When Y2InGa (space group P4/mmm) is calculated with r²SCAN, the interband ε2 (3 eV) is 14 and the interband ε2 (5 eV) is 7.6.
We ran r²SCAN on HfTi₂Pt₉ (space group P4/mmm) and found that its interband ε2 (0.5 eV) is 18, its interband ε2 (0.75 eV) is 19, its interband ε2 (1 eV) is 34, its interband ε2 (1.25 eV) is 30, its interband ε2 (1.5 eV) is 26 and its interband ε2 (2 eV) is 42.
We ran r²SCAN on TaIr₄Al₃ (space group P4/mmm) and found that its interband ε2 (0.5 eV) is 28, its interband ε2 (0.75 eV) is 14, its interband ε2 (1 eV) is 6.9, its interband ε2 (1.25 eV) is 7.8, its interband ε2 (1.5 eV) is 12 and its interband ε2 (2 eV) is 20.
When Sc4SbAsTe2 (space group P2/m) is calculated with r²SCAN, the interband ε2 (0.5 eV) is 6.0, the interband ε2 (0.75 eV) is 7.2, the interband ε2 (1 eV) is 8.0, the interband ε2 (1.25 eV) is 7.8, the interband ε2 (1.5 eV) is 8.6 and the interband ε2 (2 eV) is 8.4.
We ran r²SCAN on La2ScRh4Si3 (space group P-4m2) and found that its interband ε2 (0.5 eV) is 47, its interband ε2 (0.75 eV) is 38, its interband ε2 (1 eV) is 30, its interband ε2 (1.25 eV) is 25, its interband ε2 (1.5 eV) is 16 and its interband ε2 (2 eV) is 16.
When Pt₉ZnIn₂ (space group P4/mmm) is calculated with r²SCAN, the interband ε2 (0.5 eV) is 31, the interband ε2 (0.75 eV) is 30, the interband ε2 (1 eV) is 30, the interband ε2 (1.25 eV) is 25, the interband ε2 (1.5 eV) is 26 and the interband ε2 (2 eV) is 42.
We ran r²SCAN on Sc₄NiPt₂Ag (space group R-3m) and found that its interband ε2 (0.5 eV) is 88, its interband ε2 (0.75 eV) is 38, its interband ε2 (1 eV) is 15, its interband ε2 (1.25 eV) is 8.7, its interband ε2 (1.5 eV) is 7.0 and its interband ε2 (2 eV) is 6.6.
When La₂Ni₃Ir (space group R-3m) is calculated with r²SCAN, the interband ε2 (3 eV) is 22 and the interband ε2 (5 eV) is 8.9.
We ran r²SCAN on La₂Pt₃CuP₄ (space group P-4m2) and found that its interband ε2 (3 eV) is 14 and its interband ε2 (5 eV) is 8.6.
We ran r²SCAN on Ta₂Ni₃Si (space group R-3m) and found that its interband ε2 (3 eV) is 15 and its interband ε2 (5 eV) is 11.
When Zr₆InGa (space group P4/mmm) is calculated with r²SCAN, the interband ε2 (0.5 eV) is 71, the interband ε2 (0.75 eV) is 65, the interband ε2 (1 eV) is 51, the interband ε2 (1.25 eV) is 38, the interband ε2 (1.5 eV) is 32 and the interband ε2 (2 eV) is 21.
When YScRhCu (space group F-43m) is calculated with r²SCAN, the interband ε2 (3 eV) is 8.4 and the interband ε2 (5 eV) is 10.
When Li₄Nd₃Ge₄ (space group Immm) is calculated with r²SCAN, the interband ε2 (0.5 eV) is 25, the interband ε2 (0.75 eV) is 18, the interband ε2 (1 eV) is 15, the interband ε2 (1.25 eV) is 14, the interband ε2 (1.5 eV) is 14 and the interband ε2 (2 eV) is 16.
We ran r²SCAN on ZrNiSi₂ (space group Immm) and found that its interband ε2 (0.5 eV) is 58, its interband ε2 (0.75 eV) is 44, its interband ε2 (1 eV) is 35, its interband ε2 (1.25 eV) is 31, its interband ε2 (1.5 eV) is 26 and its interband ε2 (2 eV) is 20.
We ran r²SCAN on Ca8Pd3Ag2 (space group Cmmm) and found that its interband ε2 (0.5 eV) is 57, its interband ε2 (0.75 eV) is 45, its interband ε2 (1 eV) is 38, its interband ε2 (1.25 eV) is 31, its interband ε2 (1.5 eV) is 19 and its interband ε2 (2 eV) is 8.3.
We ran r²SCAN+rVV10 on Ac2HgO2 (space group I4/mmm) and found that its interband ε2 (0.5 eV) is 32, its interband ε2 (0.75 eV) is 15, its interband ε2 (1 eV) is 5.9, its interband ε2 (1.25 eV) is 2.6, its interband ε2 (1.5 eV) is 1.5 and its interband ε2 (2 eV) is 0.73.
We ran r²SCAN on TiRh4Zn2Si (space group P4/mmm) and found that its interband ε2 (3 eV) is 21 and its interband ε2 (5 eV) is 9.0.
We ran r²SCAN on Ag₃Al₅ (space group C2/m) and found that its interband ε2 (3 eV) is 12 and its interband ε2 (5 eV) is 2.9.
We ran r²SCAN on Y₂Ni₂Si (space group C2/c) and found that its interband ε2 (0.5 eV) is 82, its interband ε2 (0.75 eV) is 49, its interband ε2 (1 eV) is 31, its interband ε2 (1.25 eV) is 25, its interband ε2 (1.5 eV) is 25 and its interband ε2 (2 eV) is 17.
We ran r²SCAN on La₂Rh₃IrSi₄ (space group P-4m2) and found that its interband ε2 (3 eV) is 11 and its interband ε2 (5 eV) is 8.9.
We ran r²SCAN on La₃Ir₇Ge₂ (space group R-3m) and found that its interband ε2 (3 eV) is 15 and its interband ε2 (5 eV) is 8.9.
We ran r²SCAN on Y₂CoRh (space group P4/mmm) and found that its interband ε2 (0.5 eV) is 46, its interband ε2 (0.75 eV) is 33, its interband ε2 (1 eV) is 30, its interband ε2 (1.25 eV) is 27, its interband ε2 (1.5 eV) is 21 and its interband ε2 (2 eV) is 15.
When Pd₂VAl (space group P4/mmm) is calculated with r²SCAN, the interband ε2 (0.5 eV) is 48, the interband ε2 (0.75 eV) is 32, the interband ε2 (1 eV) is 30, the interband ε2 (1.25 eV) is 25, the interband ε2 (1.5 eV) is 26 and the interband ε2 (2 eV) is 25.
When spinel CuZr₂S₄ is calculated with r²SCAN, the interband ε2 (0.5 eV) is 3.8, the interband ε2 (0.75 eV) is 2.1, the interband ε2 (1 eV) is 1.8, the interband ε2 (1.25 eV) is 1.2, the interband ε2 (1.5 eV) is 1.6 and the interband ε2 (2 eV) is 9.9.
When YBe₁₃ (space group Fm-3c) is calculated with r²SCAN, the interband ε2 (0.5 eV) is 51, the interband ε2 (0.75 eV) is 19, the interband ε2 (1 eV) is 14, the interband ε2 (1.25 eV) is 14, the interband ε2 (1.5 eV) is 14 and the interband ε2 (2 eV) is 17.
We ran r²SCAN+rVV10 on BaAu2SnBi (space group I-4m2) and found that its interband ε2 (0.5 eV) is 96, its interband ε2 (0.75 eV) is 56, its interband ε2 (1 eV) is 30, its interband ε2 (1.25 eV) is 19, its interband ε2 (1.5 eV) is 15 and its interband ε2 (2 eV) is 7.7.
When MgIrSi (space group Pnma) is calculated with r²SCAN, the interband ε2 (3 eV) is 10 and the interband ε2 (5 eV) is 9.5.
When In₈Bi (space group I4/mmm) is calculated with r²SCAN, the interband ε2 (0.5 eV) is 260, the interband ε2 (0.75 eV) is 127, the interband ε2 (1 eV) is 61, the interband ε2 (1.25 eV) is 39, the interband ε2 (1.5 eV) is 27 and the interband ε2 (2 eV) is 17.
When PbTa₃S₆ (space group P6₃/mcm) is calculated with r²SCAN, the interband ε2 (0.5 eV) is 5.6, the interband ε2 (0.75 eV) is 0.63, the interband ε2 (1 eV) is 0.00, the interband ε2 (1.25 eV) is 0.18, the interband ε2 (1.5 eV) is 2.4 and the interband ε2 (2 eV) is 8.4.
When HfAu₂Zn₃ (space group P6/mmm) is calculated with r²SCAN, the interband ε2 (3 eV) is 13 and the interband ε2 (5 eV) is 8.9.
When CoAl₆Si₂ (space group P-62m) is calculated with r²SCAN, the interband ε2 (0.5 eV) is 34, the interband ε2 (0.75 eV) is 47, the interband ε2 (1 eV) is 32, the interband ε2 (1.25 eV) is 24, the interband ε2 (1.5 eV) is 34 and the interband ε2 (2 eV) is 41.
When Ca₃IrCu (space group Pmmn) is calculated with r²SCAN, the interband ε2 (3 eV) is 10 and the interband ε2 (5 eV) is 3.9.